Simulation summary

formula & case & theory & remark & result \\
\hline
Co(0001) with 1 ML of H in fcc hollow sites & reaction MoO2Cl2 → MoO2Cl* + Cl*, surface cell area 0.84 nm², p = 10 Pa & transition-state theory on rev-vdW-DF2//r²SCAN+rVV10 & this method missed its lab check on sticking probabilities; an unconfirmed saddle; another reaction may be faster; with estimated vibrations & Arrhenius activation energy E_a with the adsorbed state as initial state, T = 250 °C 1.51 eV; common logarithm of the forward reaction rate coefficient (per second, from the adsorbed state) at 250 °C -1.6; log10(k_−1/s⁻¹) for the reverse step at 250 °C 11.4; log10 of forward reaction events per site per second at 250 °C, disregarding the reverse reaction -11.0 \\
clean (100)-oriented TiN surface & reaction Mo(cht)(CO)3 → C10H7MoO3* + H* (by C-H scission, on the surface's metal atoms; Mo(cht)(CO)3 = tricarbonyl(cycloheptatriene)molybdenum) at a full inhibitor layer of aniline (bound by aniline → C6H6N* + ½ H2; 4.5 per nm²), surface cell area 1.78 nm², p = 10 Pa & transition-state theory on optB88-vdW//r²SCAN+rVV10 & not checked against measurements; from a constrained structure, not a true saddle; other bonds change too; with estimated vibrations & Arrhenius activation energy E_a with the adsorbed state as initial state, T = 250 °C 4.58 eV; common logarithm of the forward reaction rate coefficient (per second, from the adsorbed state) at 250 °C -33.3; log10 of the reactive sticking probability at 250 °C -46.2 \\
bare CoSi2(111), ending in a Si-Co-Si trilayer & reaction MoO2Cl2 → MoO2Cl* + Cl* at a full inhibitor layer of aniline (bound by aniline → C6H6N* + H*; 3.6 per nm²), 1.10 nm² cell, gas at 10 Pa & transition-state theory on rev-vdW-DF2//r²SCAN+rVV10 & not checked against measurements; from a constrained structure, not a true saddle; the inhibitors move aside, over an unknown barrier; the top may be a constrained point on the way into the layer; with estimated vibrations & Arrhenius activation energy E_a with the adsorbed state as initial state, T = 400 °C 0.92 eV; common logarithm of the forward reaction rate coefficient (per second, from the adsorbed state) at 400 °C 5.3; log10(k_−1/s⁻¹) for the reverse step at 400 °C 0.8; log10 of the reactive sticking probability at 400 °C -9.2 \\
clean C54-TiSi2(001) & reaction C4H9S* + H2O → BuSH + OH* at a full inhibitor layer of butanethiol (bound by BuSH → C4H9S* + H*; 5.1 per nm²), surface cell area 1.57 nm², p = 10 Pa & transition-state theory on optB88-vdW//r²SCAN+rVV10 & r2SCAN+rVV10 missed its lab check on layers' densities and losses; a higher saddle may lie on the way; the slab has a lower form & Arrhenius activation energy E_a with the adsorbed state as initial state, T = 250 °C 0.31 eV; common logarithm of the forward reaction rate coefficient (per second, from the adsorbed state) at 250 °C 8.2; log10(k_−1/s⁻¹) for the reverse step at 250 °C 9.8; log10 of the reactive sticking probability at 250 °C -5.8 \\
amorphous Si2N2O with 1.7 NH2, 3.4 OH and 3.4 NH per nm² & reaction N-H* + Hf(NMe2)4 → N-Hf(NMe2)3* + HNMe2 (Hf(NMe2)4 = tetrakis(dimethylamido)hafnium) at a full inhibitor layer of (dimethylamino)trimethylsilane (bound by SiMe3(NMe2) + H* → SiC3H9* + C2H7N; 2.5 per nm²), 1.18 nm² cell, gas at 10 Pa & transition-state theory on r²SCAN+rVV10 & not checked against measurements; its edge-sharing tetrahedra may be unusually reactive; one patch of a glass that a learned potential made; the slab has a lower form; with estimated vibrations & Arrhenius activation energy E_a with the adsorbed state as initial state, T = 250 °C 2.12 eV; log10 of the attempt frequency for reaction from the adsorbed state in s⁻¹ at 250 °C 6.0; common logarithm of the forward reaction rate coefficient (per second, from the adsorbed state) at 250 °C -14.4; log10(k_−1/s⁻¹) for the reverse step at 250 °C 8.8; log10 of the reactive sticking probability at 250 °C -28.0 \\
bare Rh(111) & reaction HfCl4 → HfCl3* + Cl* at a full inhibitor layer of (dimethylamino)trimethylsilane (bound by SiMe3(NMe2) → SiC5H14N* + ½ H2; 2.0 per nm²), less one molecule per cell,, 0.99 nm² cell, gas at 10 Pa & transition-state theory on optB88-vdW//r²SCAN+rVV10 & not checked against measurements; its electronic state is in doubt; r2SCAN+rVV10's magnetism here may be an artefact; with estimated vibrations & Arrhenius activation energy E_a with the adsorbed state as initial state, T = 250 °C 0.27 eV; common logarithm of the forward reaction rate coefficient (per second, from the adsorbed state) at 250 °C 10.5; log10(k_−1/s⁻¹) for the reverse step at 250 °C 6.4; log10 of forward reaction events per site per second at 250 °C, disregarding the reverse reaction 4.1 \\
amorphous HfO2 with 6.7 OH per nm² & reaction O-H* + Hf(NMe2)4 → O-Hf(NMe2)3* + HNMe2 (Hf(NMe2)4 = tetrakis(dimethylamido)hafnium) at a full inhibitor layer of FC6H4NH2 (bound by FC6H4NH2 + OH* → C6H5NF* + H2O; 3.3 per nm²), 1.19 nm² cell, gas at 10 Pa & transition-state theory on rev-vdW-DF2//r²SCAN+rVV10 & not checked against measurements; a surface atom is drawn up, over an unknown barrier; from a constrained structure, not a true saddle; one patch of a glass that a learned potential made; the inhibitors move aside, over an unknown barrier; with estimated vibrations & Arrhenius activation energy E_a with the adsorbed state as initial state, T = 250 °C 1.32 eV; common logarithm of the forward reaction rate coefficient (per second, from the adsorbed state) at 250 °C -2.8; log10(k_−1/s⁻¹) for the reverse step at 250 °C 9.9; log10 of the reactive sticking probability at 250 °C -15.8 \\
amorphous Si3N4 with 4.3 NH2 and 4.3 NH per nm², carrying the product of N-H* + Ru(dmpd)2 → N-Ru(dmpd)* + Hdmpd & reaction Ru(dmpd)* + H2 → RuH* + Hdmpd, 1.16 nm² cell, gas at 10 Pa & transition-state theory on r²SCAN+rVV10 & not checked against measurements; a spin crossing wasn't calculated; its edge-sharing tetrahedra may be unusually reactive; one patch of a glass that a learned potential made; the precursor's own reaction is doubtful; the saddle covers only part of the step; the slab has a lower form & Arrhenius activation energy E_a with the adsorbed state as initial state, T = 250 °C 0.62 eV; log10 of the attempt frequency for reaction from the adsorbed state in s⁻¹ at 250 °C 13.6; common logarithm of the forward reaction rate coefficient (per second, from the adsorbed state) at 250 °C 7.6; log10(k_−1/s⁻¹) for the reverse step at 250 °C 11.4; log10 of forward reaction events per site per second at 250 °C, disregarding the reverse reaction -2.1 \\
methylated amorphous SiO2 (a model of SiOCH), with 2.8 Si-CH3 and 1.4 OH per nm², carrying the product of O-H* + Ru(EtCp)(NC4H4) → O-Ru(EtCp)* + pyrrole & reaction Ru(EtCp)* + H2 → RuH(EtCp)* + H* (with that H on an atom that held the fragment), surface cell area 1.45 nm², p = 10 Pa & transition-state theory on rev-vdW-DF2//r²SCAN+rVV10 & not checked against measurements; one patch of a glass that a learned potential made; the reference surface relaxed to a lower form; the slab may have a lower form & Arrhenius activation energy E_a with the adsorbed state as initial state, T = 250 °C 0.97 eV; common logarithm of the forward reaction rate coefficient (per second, from the adsorbed state) at 250 °C 3.7; log10 of forward reaction events per site per second at 250 °C, disregarding the reverse reaction -3.2 \\
W(110) (clean surface) & reaction Mo(NMe2)4 → C8H23MoN4* + H* (by C-H scission; Mo(NMe2)4 = tetrakis(dimethylamido)molybdenum) at a full inhibitor layer of aniline (bound by aniline → C6H6N* + ½ H2; 2.7 per nm²), less one molecule per cell,, surface cell area 1.48 nm², p = 10 Pa & transition-state theory on r²SCAN+rVV10 & not checked against measurements; an unconfirmed saddle; its electronic state is in doubt; with estimated vibrations & Arrhenius activation energy E_a with the adsorbed state as initial state, T = 250 °C 0.47 eV; log10 of the attempt frequency for reaction from the adsorbed state in s⁻¹ at 250 °C 8.6; common logarithm of the forward reaction rate coefficient (per second, from the adsorbed state) at 250 °C 4.1 \\
amorphous MoO3 with 4.1 OH per nm² (a model of molybdenum's native oxide) & reaction O-H* + Hf(NMe2)4 → O-Hf(NMe2)3* + HNMe2 (Hf(NMe2)4 = tetrakis(dimethylamido)hafnium) at a full inhibitor layer of bis(dimethylamino)dimethylsilane (bound by SiMe2(NMe2)2 + H* → SiC4H12N* + C2H7N; 2.0 per nm²), less one molecule per cell,, 1.46 nm² cell, gas at 10 Pa & transition-state theory on HSE06-D3(BJ)//r²SCAN+rVV10 & not checked against measurements; from a constrained structure, not a true saddle; its electronic state is in doubt; one patch of a glass that a learned potential made; with estimated vibrations & Arrhenius activation energy E_a with the adsorbed state as initial state, T = 250 °C 0.48 eV; common logarithm of the forward reaction rate coefficient (per second, from the adsorbed state) at 250 °C 9.0; log10(k_−1/s⁻¹) for the reverse step at 250 °C 0.3; log10 of the reactive sticking probability at 250 °C 0.0 \\
wurtzite CoO(0001) with 5.7 bridging OH per nm² (a model of cobalt's native oxide) & reaction [C4H10O3P]* + Ru(tmm)(CO)3 → [C4H10O3P]Ru(tmm)(CO)2* + CO (Ru(tmm)(CO)3 = tricarbonyl(trimethylenemethane)ruthenium) at a full inhibitor layer of butylphosphonic acid (bound by BuPO3H2 → PC4H10O3* + H*; 2.8 per nm²), 1.40 nm² cell, gas at 10 Pa & transition-state theory on HSE06-D3(BJ)//r²SCAN+rVV10 & not checked against measurements; an unconfirmed saddle; with estimated vibrations & Arrhenius activation energy E_a with the adsorbed state as initial state, T = 250 °C 1.87 eV; common logarithm of the forward reaction rate coefficient (per second, from the adsorbed state) at 250 °C -5.0; log10(k_−1/s⁻¹) for the reverse step at 250 °C 9.1; log10 of the reactive sticking probability at 250 °C -17.7 \\
Cu(111) (clean surface) & reaction Ru(chd)(CO)3 → Ru(CO)3* + chd* (Ru(chd)(CO)3 = tricarbonyl(1,3-cyclohexadiene)ruthenium) at a full inhibitor layer of acetylacetone (enol) (bound by Hacac → C5H7O2* + ½ H2; 2.7 per nm²), surface cell area 1.48 nm², p = 10 Pa & transition-state theory on r²SCAN+rVV10 & not checked against measurements; from a constrained structure, not a true saddle; the inhibitors move aside, over an unknown barrier; with estimated vibrations & Arrhenius activation energy E_a with the adsorbed state as initial state, T = 250 °C 0.46 eV; log10 of the attempt frequency for reaction from the adsorbed state in s⁻¹ at 250 °C 14.1; common logarithm of the forward reaction rate coefficient (per second, from the adsorbed state) at 250 °C 9.6; log10(k_−1/s⁻¹) for the reverse step at 250 °C 4.3; log10 of forward reaction events per site per second at 250 °C, disregarding the reverse reaction -2.0 \\
4H-SiC(0001) with each outermost Si atom capped by a single OH & reaction Mo(PhEt)2 → Mo(PhEt)* + PhEt (Mo(PhEt)2 = bis(ethylbenzene)molybdenum), surface cell area 0.98 nm², p = 10 Pa & transition-state theory on HSE06-D3(BJ)//r²SCAN+rVV10 & r2SCAN+rVV10 missed its lab check on sticking probabilities; a lower path may exist; an electron probably moves on adsorption; crowded by its periodic images; on the hexagonally stacked one of this polytype's two terraces; the path was followed in a higher electronic state; the saddle covers only part of the step; the saddle may be that of another motion & Arrhenius activation energy E_a with the adsorbed state as initial state, T = 250 °C 2.34 eV; common logarithm of the forward reaction rate coefficient (per second, from the adsorbed state) at 250 °C -9.1 \\
Mo(110) (clean surface) & reaction Mo(CO)6 → Mo(CO)6* (between the inhibitors) at a full inhibitor layer of iodoethane (bound by EtI → C2H5* + I*; 2.6 per nm²), surface cell area 1.54 nm², p = 10 Pa & transition-state theory on rev-vdW-DF2//r²SCAN+rVV10 & not checked against measurements; from a constrained structure, not a true saddle; the inhibitors move aside, over an unknown barrier; the top is only an upper limit; the top may be a constrained point on the way into the layer; with estimated vibrations & Arrhenius activation energy E_a with the adsorbed state as initial state, T = 250 °C 0.38 eV; common logarithm of the forward reaction rate coefficient (per second, from the adsorbed state) at 250 °C 9.9; log10(k_−1/s⁻¹) for the reverse step at 250 °C -8.7; log10 of the reactive sticking probability at 250 °C -5.9 \\
Ru(0001) (clean surface) & reaction CH3S* + H2 → MeSH + H* at a full inhibitor layer of methanethiol (bound by MeSH → CH3S* + ½ H2; 6.3 per nm²), surface cell area 1.57 nm², p = 10 Pa & transition-state theory on rev-vdW-DF2//r²SCAN+rVV10 & r2SCAN+rVV10 missed its lab check on layers' densities and losses & Arrhenius activation energy E_a with the adsorbed state as initial state, T = 250 °C 0.69 eV; common logarithm of the forward reaction rate coefficient (per second, from the adsorbed state) at 250 °C 6.1; log10(k_−1/s⁻¹) for the reverse step at 250 °C 12.6; Arrhenius activation energy for product desorption into the gas phase at 250 °C 0.85 eV; log10(k_des/s⁻¹) of the gaseous product at 250 °C 9.0; log10 of the reactive sticking probability at 250 °C -11.8 \\
bare Pt(111) & reaction HfCl4 → HfCl3* + Cl* at a full inhibitor layer of butylphosphonic acid (bound by BuPO3H2 → PC4H10O3* + ½ H2; 4.8 per nm²), less one molecule per cell,, 1.67 nm² cell, gas at 10 Pa & transition-state theory on optB88-vdW//r²SCAN+rVV10 & not checked against measurements; an unconfirmed saddle; the reference layer relaxed to a lower form; with estimated vibrations & Arrhenius activation energy E_a with the adsorbed state as initial state, T = 250 °C 1.04 eV; common logarithm of the forward reaction rate coefficient (per second, from the adsorbed state) at 250 °C 3.1; log10(k_−1/s⁻¹) for the reverse step at 250 °C 5.8; log10 of forward reaction events per site per second at 250 °C, disregarding the reverse reaction 3.0 \\
hydroxylated m-ZrO2(-111), bridging OH coverage 4.5 nm⁻² & reaction O-H* + Zr(NMe2)4 → O-Zr(NMe2)3* + HNMe2 (Zr(NMe2)4 = tetrakis(dimethylamido)zirconium) at a full inhibitor layer of acetylacetone (enol) (bound by Hacac + OH* → C5H7O2* + H2O; 3.0 per nm²), surface cell area 1.33 nm², p = 10 Pa & transition-state theory on rev-vdW-DF2//r²SCAN+rVV10 & not checked against measurements; the inhibitors move aside, over an unknown barrier; with estimated vibrations & Arrhenius activation energy E_a with the adsorbed state as initial state, T = 250 °C 2.78 eV; common logarithm of the forward reaction rate coefficient (per second, from the adsorbed state) at 250 °C -19.9; log10 of the reactive sticking probability at 250 °C -35.4 \\
amorphous Al2O3 with 7.2 OH/nm² & reaction Mo(CO)6 → Mo(CO)5* + CO at a full inhibitor layer of trimethoxy(phenyl)silane (bound by SiPh(OMe)3 + H* → SiC8H11O2* + CH4O; 1.8 per nm²), less one molecule per cell,, surface cell area 1.11 nm², p = 10 Pa & transition-state theory on HSE06-D3(BJ)//r²SCAN+rVV10 & not checked against measurements; one patch of a glass that a learned potential made; the slab has a lower form; with estimated vibrations & Arrhenius activation energy E_a with the adsorbed state as initial state, T = 250 °C 1.31 eV; common logarithm of the forward reaction rate coefficient (per second, from the adsorbed state) at 250 °C 0.5; log10(k_−1/s⁻¹) for the reverse step at 250 °C 7.0; log10 of the reactive sticking probability at 250 °C -9.0 \\
Cu2O(100) with 5.6 bridging OH per nm² (a model of copper's native oxide), carrying the product of Mo(cht)(CO)3 → Mo(cht)(CO)2* + CO & reaction Mo(cht)(CO)2* + H2 → Mo(cht)(CO)2(H2) (which leaves the surface), surface cell area 1.43 nm², p = 10 Pa & transition-state theory on rev-vdW-DF2//r²SCAN+rVV10 & not checked against measurements; the reference surface relaxed to a lower form & Arrhenius activation energy E_a with the adsorbed state as initial state, T = 250 °C 0.80 eV; common logarithm of the forward reaction rate coefficient (per second, from the adsorbed state) at 250 °C 3.8; log10(k_−1/s⁻¹) for the reverse step at 250 °C 8.5; Arrhenius activation energy for product desorption into the gas phase at 250 °C 0.54 eV; log10(k_des/s⁻¹) of the gaseous product at 250 °C 12.4; log10 of the reactive sticking probability at 250 °C -8.8 \\
clean (100)-oriented TiC surface & reaction RuO4 → RuO3* + O*, surface cell area 1.21 nm², p = 10 Pa & transition-state theory on optB88-vdW//r²SCAN+rVV10 & r2SCAN+rVV10 missed its lab check on sticking probabilities; a structure isn't fully relaxed; its electronic state is in doubt; with estimated vibrations & Arrhenius activation energy E_a with the adsorbed state as initial state, T = 250 °C 1.07 eV; common logarithm of the forward reaction rate coefficient (per second, from the adsorbed state) at 250 °C 3.0; log10(k_−1/s⁻¹) for the reverse step at 250 °C -3.8; log10 of the reactive sticking probability at 250 °C 0.0 \\
amorphous WO3 with 4.1 OH per nm² (a model of tungsten's native oxide), carrying the product of O-H* + RuCpEt(CO)2 → O-Ru(C5H5)(CO)2* + C2H6 & reaction Ru(C5H5)(CO)2* + H2 → RuH(C5H5)(CO)2* + H* (with that H on an atom that held the fragment, and then RuC7H6O2 leaves to the gas), surface cell area 1.46 nm², p = 10 Pa & transition-state theory on optB88-vdW//r²SCAN+rVV10 & not checked against measurements; one patch of a glass that a learned potential made; the precursor's own reaction is doubtful & Arrhenius activation energy E_a with the adsorbed state as initial state, T = 250 °C 1.15 eV; common logarithm of the forward reaction rate coefficient (per second, from the adsorbed state) at 250 °C 1.3; log10(k_−1/s⁻¹) for the reverse step at 250 °C 3.8; Arrhenius activation energy for product desorption into the gas phase at 250 °C 0.89 eV; log10(k_des/s⁻¹) of the gaseous product at 250 °C 9.4; log10 of the reactive sticking probability at 250 °C -11.9 \\
bare cubic TaN(100), distorted & reaction Ru(chd)(CO)3 → C9H7O3Ru* + H* (by C-H scission, on the surface's metal atoms; Ru(chd)(CO)3 = tricarbonyl(1,3-cyclohexadiene)ruthenium), surface cell area 1.54 nm², p = 10 Pa & transition-state theory on r²SCAN+rVV10 & this method missed its lab check on sticking probabilities; a structure isn't fully relaxed; other bonds change too; the ideal slab's distortion is peculiar to this cell & Arrhenius activation energy E_a with the adsorbed state as initial state, T = 250 °C 1.20 eV; log10 of the attempt frequency for reaction from the adsorbed state in s⁻¹ at 250 °C 13.2; common logarithm of the forward reaction rate coefficient (per second, from the adsorbed state) at 250 °C 1.6; log10 of the reactive sticking probability at 250 °C 0.0 \\
amorphous InGaZnO4 with 6.9 OH/nm² & reaction O-H* + Ru(EtCp)2 → O-Ru(EtCp)* + EtCpH (Ru(EtCp)2 = bis(ethylcyclopentadienyl)ruthenium) at a full inhibitor layer of aniline (bound by aniline + OH* → C6H6N* + H2O; 4.3 per nm²), less one molecule per cell,, surface cell area 1.16 nm², p = 10 Pa & transition-state theory on HSE06-D3(BJ)//r²SCAN+rVV10 & not checked against measurements; a spectator ligand has slipped on or left its metal; an upper limit; crowded by its periodic images; from a constrained structure, not a true saddle; one patch of a glass that a learned potential made; the slab has a lower form; with estimated vibrations & Arrhenius activation energy E_a with the adsorbed state as initial state, T = 250 °C 3.90 eV; common logarithm of the forward reaction rate coefficient (per second, from the adsorbed state) at 250 °C -24.9 \\